DFT results

4H-SiC [P63mc], Mg–B complex (Mg_Si–B_C), 4H polytype, charge -1, on the C site with 4 Si at 1.89 Å and the Si site with 4 C at 1.89 to 1.90 Å, atom: B with 3 Si at 1.91 to 1.92 Å and 1 Mg at 2.31 Å, part of the defect by HSE06 ΔSCF on r2SCAN geometries (remark: such values missed their lab check, which had only other elements) → B 1s core-level binding energy shift relative to substitutional B on the Si site in charge state -1 -1.87 eV